Computed values

formula & space group & system & method & result \\
\hline
PbTiO4 & P21/c & - & r²SCAN+rVV10 & density ρ 7.36 g cm⁻³; energy above the lowest-energy combination of other phases 55 meV atom⁻¹; cohesion energy 5.39 eV/atom \\
LaPaO4 & I41/amd & (112) surface & DFT-r2SCAN & semi-local DFT ionization potential (IP) 6.33 eV; χ (semilocal DFT) 3.05 eV \\